DFT results

Q: What does PBE0 give for MgBeF4 (Cmcm)?
A: The calculated bandgap is 10.32 eV.

Task: estimate the PBE result for monoclinic Bi₂O(SO₄)₂ (C2, No. 5).
Answer: calculated bandgap 3.80 eV

Task: estimate the r²SCAN+D4 result for monoclinic NH₄PBr₄ (P2₁, No. 4).
Answer: calculated bandgap 3.30 eV

Task: estimate the r²SCAN+rVV10 result for orthorhombic ThSiF₈ (Amm2, No. 38).
Answer: calculated bandgap 7.11 eV

Q: What does HSEsol give for orthorhombic Cs₂AgCl₄ (Cmmm, No. 65)?
A: The calculated bandgap is 0.44 eV.

Q: What does r²SCAN give for rhombohedral Sr₂Cd₁₇ (R3̄m, No. 166)?
A: The calculated bandgap is 0.00 eV.

Task: estimate the HSE06 result for Hg3SeS2 (C2).
Answer: calculated bandgap 1.93 eV

Task: estimate the r²SCAN result for tetragonal Lu₂RhAu₃In₂ (P4̄m2, No. 115).
Answer: calculated bandgap 0.00 eV